First-principles data

Pd$_2$GeO$_6$ (space group C2/m, No. 12) was studied in MS-PBEl (remark: doubtful: it includes the strain energy of another functional's geometry), where its formation energy from the elements equals -0.8 eV atom⁻¹. Mo3Co3Pt2 (space group Pmm2) was studied in AM05 (remark: doubtful: it includes the strain energy of another functional's geometry), where its formation energy from the elements equals 0.0 eV atom⁻¹. Within DFT (PBEsol), CdLi$_4$As$_2$ (space group R$\bar{3}$m, No. 166) is found to have a formation energy from the elements of -0.6 eV atom⁻¹. Within DFT (r2SCAN), rock-salt yttrium monoselenide is found to have a formation energy from the elements of -2.0 eV atom⁻¹. ordered GeS$_{1.5}$Se$_{0.5}$ (space group Pm, No. 6) was studied in RPA@r²SCAN, where its formation energy from the elements equals -0.3 eV atom⁻¹. FeMg$_6$Ge$_2$ (space group P$\bar{6}$2m, No. 189) was studied in DFT (r2SCAN), where its formation energy from the elements equals 0.0 eV atom⁻¹. Within DFT (PBEsol), WCrPt2 (space group Cmmm) (remark: not the ground state) is found to have a formation energy from the elements of -0.2 eV atom⁻¹. ZnIrH$_6$ (space group R$\bar{3}$, No. 148) was studied in DFT (PBEsol), where its formation energy from the elements equals 0.2 eV atom⁻¹. AgCuBr$_6$ (space group R$\bar{3}$, No. 148) was studied in DFT (LDA), where its formation energy from the elements equals -0.4 eV atom⁻¹. Within BLYP, WRu (space group Pmma, No. 51) is found to have a formation energy from the elements of 0.0 eV atom⁻¹. Within SCAN, LaAg6Si2 (space group P4/mmm) (remark: doubtful: it includes the strain energy of another functional's geometry) is found to have a formation energy from the elements of -0.2 eV atom⁻¹. Within BEEF-vdW, HfTiNi2Cu2In2 (space group I-4) is found to have a formation energy from the elements of -0.1 eV atom⁻¹. C$_4$H$_6$N$_2$S$_3$ (space group P2$_1$/c, No. 14) was studied in mBEEF (remark: doubtful: it includes the strain energy of another functional's geometry), where its formation energy from the elements equals 0.0 eV atom⁻¹. ZrNiSi2 (space group Cmcm) was studied in hybrid DFT (HSE06), where its formation energy from the elements equals -0.8 eV atom⁻¹. Within PET-OMat-S (machine-learned potential), LiLaPd (space group P-62m) is found to have a formation energy from the elements of -0.6 eV atom⁻¹. Within DFT (PBEsol), K2BaPtO4 (space group I-4m2) (remark: doubtful: a missing or small moment may come from starting with too little spin, or none) is found to have a formation energy from the elements of -1.5 eV atom⁻¹. HgSnSeTe (space group Amm2) was studied in DFT (LDA) (remark: doubtful: it includes the strain energy of another functional's geometry), where its formation energy from the elements equals -0.1 eV atom⁻¹. HfTa$_3$Si$_2$C$_6$ (space group P3m1, No. 156) was studied in BLYP (remark: doubtful: it includes the strain energy of another functional's geometry), where its formation energy from the elements equals -0.2 eV atom⁻¹. Within hybrid DFT (HSE06), TaRhCoHg (space group I-4m2) (remark: doubtful: it includes the strain energy of another functional's geometry) is found to have a formation energy from the elements of 0.0 eV atom⁻¹. Y$_4$In$_2$O (space group P2$_1$/m, No. 11) was studied in MACE-MPA-0 (machine-learned potential), where its formation energy from the elements equals -1.2 eV atom⁻¹. Within SevenNet-l3i5 (machine-learned potential), Ce2CoIr3B4C2 (space group C222) is found to have a formation energy from the elements of -0.6 eV atom⁻¹. Within OFR2, AuSn4InSb4 (space group P2) (remark: doubtful: it includes the strain energy of another functional's geometry) is found to have a formation energy from the elements of 0.1 eV atom⁻¹. MoCo2NiSi5 (space group Cm) was studied in DFT (PBEsol), where its formation energy from the elements equals -0.5 eV atom⁻¹. SnGe4Se2Te3 (space group R3m) was studied in PET-MAD-S 1.6 (machine-learned potential) (remark: doubtful: it relaxed to a cell whose proportions differ from the given one's by over 8%), where its formation energy from the elements equals -0.1 eV atom⁻¹.